Simulation summary

According to PBEsol ΔSCF on r2SCAN+rVV10 geometries, a surface Cu atom (bonded to O, and to C of the adsorbate; 0.7 Å below the adsorbate-free surface's top heavy atom) beside reacted SiMe3Cl (split into C3H9Si (on Cu and O) and Cl (on Cu)) on bare Cu2O(111) surface (surface coverage 0.81 nm⁻²) (remark: its lab check passed, but had no case like this; another termination may be more stable; the surface is metastable, as it has a lower form; includes a rearrangement of the slab; other products may be lower; less sure for a transition metal in a compound) has a Cu 2p3/2 chemical shift referenced to the substrate's own Cu 2p3/2 line of 0.36 eV.